Crystal & Space group & System & Theory & Charge-state transition level (-/0) referenced to the VBM [eV] & Charge-state transition level (-/0) under the CBM [eV] \\
\hline
ternary skutterudite Ge3Rh2Se3 & R-3, rhombohedral & P_Se, Wyckoff site 18f, x = 0.02, y = 0.19, z = 0.33 & DFT-HSE06 & 0.00 & 0.97 \\